Calculations on Se<sub>6</sub>TeV<sub>2</sub> (P-31m, trigonal) with BEEF-vdW yield a density of states within about 0.2 eV of the Fermi level of 1.075 states/eV per atom, a spin polarisation near the Fermi level of 91.67 % and a largest spin moment on one atom of 1.409 μB. Calculations on PoSe<sub>3</sub> (Im-3m, cubic) (+1.5% biaxial strain in the (001) plane) with HSE06 hybrid DFT yield a density of states within about 0.2 eV of the Fermi level of 0.576 states/eV per atom and a mean Fermi velocity of 12.29 10⁵ m/s. With HSE06 hybrid DFT, we obtain for AuAg2Se2 (C2/m) (on the lattice of AuAg2S2) a density of states within about 0.2 eV of the Fermi level of 0.314 states/eV per atom. With BEEF-vdW, we obtain for PdSi<sub>2</sub>Ta<sub>2</sub> (P4/mbm, tetragonal) a density of states within about 0.2 eV of the Fermi level of 0.527 states/eV per atom. Calculations on Hf<sub>3</sub>NiRh<sub>4</sub> (P4/mmm, tetragonal) with MS1 (remark: doubtful: the average over energy may be far from the value at the Fermi level itself, and can even change the other way) yield a density of states within about 0.2 eV of the Fermi level of 0.409 states/eV per atom. Calculations on Cu2ZnSnSe2Te2 (C2) (+1.5% uniaxial strain along [001]) with DFT-LDA yield a density of states within about 0.2 eV of the Fermi level of 0.107 states/eV per atom. With r2SCAN meta-GGA, we obtain for BiIn (P4/nmm, tetragonal) (remark: doubtful: the k-mesh, or the interpolation on it, may be too coarse) a density of states within about 0.2 eV of the Fermi level of 0.233 states/eV per atom and a mean Fermi velocity of 6.129 10⁵ m/s. With DFT-LDA, we obtain for Cs<sub>2</sub>F<sub>5</sub>NaNbO (I4mm, tetragonal) (+1% uniaxial strain along [110]) a density of states within about 0.2 eV of the Fermi level of 0.542 states/eV per atom. Calculations on HfMgOSc<sub>2</sub> (P4/mmm, tetragonal) with vdW-DF-C09 yield a density of states within about 0.2 eV of the Fermi level of 0.606 states/eV per atom. Calculations on In<sub>2</sub>MgP<sub>2</sub> (P6<sub>3</sub>/mmc, hexagonal) with AM05 yield a density of states within about 0.2 eV of the Fermi level of 0.066 states/eV per atom. Calculations on BiCa<sub>2</sub>HfO<sub>6</sub> (R3, rhombohedral) with rMS-RPBEl yield a density of states within about 0.2 eV of the Fermi level of 0.367 states/eV per atom. With HSE06+D3(BJ), we obtain for Ga4S3Se2Te (Cm) a density of states within about 0.2 eV of the Fermi level of 0.107 states/eV per atom.